[r2SCAN+rVV10, harmonic] BaCsSb (space group P63/mmc), element: Ba: 1D u_rms(Ba) at 298 K (r2SCAN+rVV10) = 0.134 Å
[r2SCAN+rVV10, harmonic] BaCs2Na2Sb2 (space group R-3m), element: Ba: 1D u_rms(Ba) at 298 K (r2SCAN+rVV10) = 0.154 Å